{"compound": "free-standing (0001) film of hexagonal La₂O₃, space group P-3m1, 4 cation layers thick", "system": "p(2×2), on each face 1 O each exchanged for 2 F per 53 Å² cell, hkl on a = 3.9, b = 3.9, c = 6.1 Å", "method": "HSE06 on r²SCAN+rVV10 geometries", "remark": "not checked against measurements; it may have no barrier to the lower form; only metastable", "surface formation energy (mean of both faces, relative to the crystal and free HF and H2O at 0 K) [J/m2]": 0.06, "energy relative to the bulk hexagonal (P-3m1) phase and free HF and H2O at 0 K [meV per cation]": 24.5, "ΔE_rxn per O exchanged for 2 F (clean-slab reference, HF consumed, H₂O formed, negative if favored) [eV]": -2.221, "absolute vacuum-level difference between the two surfaces [eV]": 0.07, "ionisation energy minus that of the adsorbate-free film (taken from the bulk valence band edge, mean of both sides) [eV]": 0.06}
{"compound": "free-standing Hf₀.₅Zr₀.₅O₂ slab (parent phase: antipolar orthorhombic Pbca, orientation: (001), cation layers: 6)", "system": "indexed with a = 10.0 Å, b = 5.2 Å, c = 5.1 Å, alternating Hf/Zr planes, +1.5% in-plane biaxial strain, unpassivated", "method": "r²SCAN+rVV10", "remark": "not checked against measurements; it may have no barrier to the lower form; only metastable", "surface formation energy (mean of both faces, relative to the equally strained crystal) [J/m2]": 2.08, "energy above the unstrained bulk P21/c phase [meV per cation]": 631.1, "excess energy over the most stable geometry identified for the same slab [meV per cation]": 68, "absolute vacuum-level difference between the two surfaces [eV]": 0.00}
{"compound": "free-standing (100)-cut membrane of rutile-structured TiO₂ (P42/mnm) comprising 6 cationic layers", "system": "2×2 lateral cell, per face 1 × 3 O taken out and 1 × 2 N put in their place, per 54 Å² cell", "method": "one-shot HSE06 on r²SCAN+rVV10 orbitals and geometries", "remark": "not checked against measurements", "surface formation energy (mean of both faces, relative to the crystal and free NH3 and H2O at 0 K) [J/m2]": 2.04, "ΔE_rxn for the bare film reacting with NH₃ to release H₂O, per 3 O exchanged for 2 N (negative = exothermic) [eV]": 4.346, "ionisation energy minus that of the adsorbate-free film (taken from the bulk valence band edge, mean of both sides) [eV]": -0.31}